Task: estimate the HSE06-D3(BJ)//r2SCAN+rVV10 with a CCSD(T) cluster correction result for the reaction SiHCl3(g) → SiHCl2* + Cl* (dissociative adsorption) at two bonded surface atoms (bare Si and bare Si) on Si(110) with H termination away from the reaction site (1.25 nm² surface cell) (remark: r2SCAN+rVV10 missed its lab check on barriers).
Answer: activation barrier (from the adsorbed state) 0.28 eV, transition-state energy (relative to the separated reactants) -0.14 eV, reverse barrier 2.33 eV and overall barrier (largest rise from any state to a later one) 0.28 eV

Q: What does ωB97M-V//r2SCAN+rVV10 give for the reaction O-AlMe2* + N2O → O-AlMe(OMe)* + N2 (oxidant's insertion; following O-H* + AlMe3 → O-AlMe2* + CH4; the grafted Al is bonded to one O and one OH of the surface) on alpha-cristobalite SiO₂ (101) surface, single silanol coverage 4.9 /nm² (1.63 nm² surface cell) (remark: not checked against measurements)?
A: The activation barrier (from the adsorbed state) is 1.92 eV, the transition-state energy (relative to the separated reactants) is 1.58 eV, the reverse barrier (from the adsorbed products) is 5.84 eV and the overall barrier (largest rise from any state to a later one, desorption included) is 1.92 eV.

Task: estimate the HSE06-D3(BJ)//r2SCAN+rVV10 result for the reaction BH2* → BH* + H* (decomposition of an adsorbed fragment; the group's H moves to a surface Si atom that is three or more bonds from its site, and its B atom bonds to a surface Ge atom that is bonded to its site) at the two atoms of one dimer (Ge-BH2 and Ge-H) on otherwise clean Si(001)-2×1 (2.36 nm² cell) (remark: r2SCAN+rVV10 missed its lab check on barriers; a state with two lone dangling bonds may have a lower, spin-polarized form; the surface rearranged as it relaxed).
Answer: activation barrier 1.60 eV and reverse barrier 1.29 eV

Task: estimate the ωB97M-V//r2SCAN+rVV10 result for the reaction O-SiMe3* + ZnEt2 → O-ZnEt* + SiMe3Et (inhibitor's displacement; following O-H* + SiMe3(NMe2) → O-SiMe3* + HNMe2; the grafted Si is bonded to one O of the surface) on hydroxylated α-Al₂O₃(0001) with 15.3 bridging OH/nm² (1.37 nm² surface cell) (remark: not checked against measurements; a lower path may exist).
Answer: activation barrier (from the adsorbed state) 3.83 eV, transition-state energy (relative to the separated reactants) 2.97 eV, reverse barrier (from the adsorbed products) 3.58 eV and overall barrier (largest rise from any state to a later one, desorption included) 3.83 eV

Q: What does HSE06-D3(BJ)//r2SCAN+rVV10 with a CCSD(T) cluster correction give for the etch step (*N)2(*NH)SiF + HCl(g) → (*N)2SiClF···*NH2 (HCl adding across the Si-N back bond (to *NH)) on F/NH-terminated β-Si₃N₄(0001) (6.0 F/nm², 6.0 NH/nm²) (1.50 nm² surface cell) (remark: r2SCAN+rVV10 missed its lab check on barriers)?
A: The activation barrier (from the adsorbed state) is 1.50 eV, the transition-state energy (relative to the separated reactants) is 1.24 eV, the reverse barrier is 0.29 eV and the overall barrier (largest rise from any state to a later one) is 1.50 eV.

Q: What does ωB97M-V//r2SCAN+rVV10 give for the reaction Hf(MeCp)2Me2 → Hf(MeCp)2Me* + Me* (Hf(MeCp)2Me2 = dimethylbis(methylcyclopentadienyl)hafnium) on hydroxylated m-ZrO₂(1̄11) with 4.5 bridging OH/nm² (1.33 nm² supercell) (remark: r2SCAN+rVV10 missed its lab check on barriers)?
A: The activation barrier (from the adsorbed state) is 0.66 eV and the transition-state energy (relative to the separated reactants) is -0.58 eV.

Task: estimate the optB88-vdW//r2SCAN+rVV10 result for the reaction MoO2Cl2 → MoOCl2* + O* at a full inhibitor layer of acetic acid (bound by AcOH → C2H3O2* + ½ H2; 7.6 per nm²), less one molecule per cell, on bare Ru(0001) surface (1.57 nm² supercell) (remark: not checked against measurements; an unconfirmed saddle; the adsorbed precursor is ionized, so this holds only at about one per cell).
Answer: activation barrier (from the adsorbed state) 0.71 eV

Task: estimate the optB88-vdW//r2SCAN+rVV10 result for the reaction AlHMe2 → AlMe2* + H* (AlHMe2 = hydridodimethylaluminium) on TiN (100), bare (1.16 nm² supercell) (remark: r2SCAN+rVV10 missed its lab check on barriers).
Answer: activation barrier (from the adsorbed state) 1.79 eV and transition-state energy (relative to the separated reactants) -0.52 eV